Q: What does DFT-HSE06 give for Hf_Ta in a-Ta₀.₂₈₅₇O₀.₇₁₄₃ (remark: this method failed its lab check; a learned potential made the glass; the carrier often lies away from the defect)?
A: The site-to-site standard deviation of the ε(-1/-2) transition level relative to the valence band maximum is 0.16 eV.

Q: What does r2SCAN+rVV10 give for a-Al₀.₈Zr₀.₂O₁.₆ (remark: a learned potential made the glass)?
A: The harmonic vibrational heat capacity per unit mass at 500 K is 0.838 kJ/(kg K) and the harmonic vibrational heat capacity per unit mass at 600 K is 0.879 kJ/(kg K).

Task: estimate the r2SCAN+rVV10 result for a-Ge₂₆Te₇₄ (remark: a learned potential made the glass; its conductivities tend to be high).
Answer: glass-limit thermal conductivity at 300 K from Cahill's formula 0.24 W/m-K, high-temperature minimum thermal conductivity (Cahill model) 0.24 W/m-K, longitudinal sound velocity 2.21 km/s and shear sound velocity 1.20 km/s

Q: What does r2SCAN+rVV10 give for a-HfO₂-Ta₂O₅-TeO₂ (41.8 mol% TeO₂ and 13 mol% Ta₂O₅, balance HfO₂) (remark: a learned potential made the glass; this method failed its lab check; its conductivities tend to be low)?
A: The AF thermal conductivity at 600 K is 0.718 W/m-K.

Task: estimate the r2SCAN+rVV10 result for a-Sb₉Si₁₅Te₇₆ (remark: a learned potential made the glass; this method failed its lab check; its conductivities tend to be low).
Answer: AF thermal conductivity at 100 K 0.110 W/m-K, AF thermal conductivity at 150 K 0.114 W/m-K, AF thermal conductivity at 200 K 0.115 W/m-K, AF thermal conductivity at 250 K 0.116 W/m-K, AF thermal conductivity at 400 K 0.117 W/m-K and AF thermal conductivity at 500 K 0.117 W/m-K

Task: estimate the DFT-HSE06 result for H_O in a-Al₀.₄₂₈₆N₀.₁₄₂₉O₀.₄₂₈₆ (site-averaged) (remark: this method missed its lab check in oxides; a learned potential made the glass; only 3 of 6 sites gave a value; often inside a band).
Answer: vertical transition level (0 → -1) relative to the valence band maximum 4.72 eV and 0 → -1 charge transition level below the conduction band bottom, atoms fixed in the relaxed structure of charge state 0 -0.21 eV

Task: estimate the r2SCAN+rVV10 result for a-Si₀.₅₃Ca₀.₄₇OxNy (N/(N+O) = 0.37) (remark: a learned potential made the glass; this method failed its lab check; its conductivities tend to be low).
Answer: Allen-Feldman thermal conductivity at 300 K 0.922 W/m-K and thermal diffusivity α at 300 K 0.438 mm²/s

Q: What does r2SCAN+rVV10 give for amorphous Si69B31 oxynitride with 34% N (remark: a learned potential made the glass; the cells have voids)?
A: The harmonic vibrational heat capacity per unit mass at 500 K is 1.03 kJ/(kg K) and the harmonic vibrational heat capacity per unit mass at 600 K is 1.11 kJ/(kg K).